r2SCAN+rVV10//rev-vdW-DF2 gives Me-amd adsorbed on Ru(0001) precovered with 9.8 O per nm² (1.02 nm² cell, Me-amd: N,N'-dimethylacetamidinate) (remark: the same calculation in rev-vdW-DF2 missed its lab check on clean surfaces) a formation energy (against CH4(g), NH3(g) and H2(g)) of 3.17 eV and a change in adsorption energy from the clean surface (positive if weaker) of 0.30 eV.
rev-vdW-DF2 predicts that atomic H adsorbed on Mo(110) precovered with 23.2 B per nm² (1.12 nm² cell) (remark: this method missed its lab check on clean surfaces) has a formation energy (against H2(g)) of -0.68 eV and a change in adsorption energy from the clean surface (positive if weaker) of 0.02 eV.